Compound & Space group & Case & Method & Result \\
\hline
LaRuIn$_5$ & P4/mmm, No. 123 & neutral ruthenium self-interstitial (Ru$_{i}$), 28-atom cell, from the pure elements & r2SCAN+SOC & ΔE$_f$ 1.12 eV \\
post-titanite CaGe$_2$O$_5$ & - & - & r2SCAN0 & computed maximum bandgap in the neighbourhood of the Fermi energy 5.956 eV; computed ε(lowest unoccupied) − ε(highest occupied) 5.956 eV \\
(110) MgTaPt$_2$ surface & P4/mmm, No. 123 & 10.1 Å film & r2SCAN+SOC & WF 4.52 eV \\
HfNb$_2$Ga$_3$ & P2/m, No. 10 & - & DFT (PBEsol) & mean density of states in a window of roughly ±0.4 eV centred on E$_F$ 0.460 states/eV per atom \\